DFT results

* ordered MoSe0.25S0.75Te, 2D slab: DFT-PBE (remark: doubtful) E_vac − E_CBM 3.41 eV